First-principles data

compound  space group  functional  remark  result
ScInN2  Pmc21  G₀W₀@r2SCAN, before the exciton  -  calculated QP gap Eg (G₀W₀, no e–h interaction) 2.78 eV
SrAl₂As₂O₇  R32  HSE06  without LO-TO splitting  highest optical phonon frequency at Γ 1050 cm^-1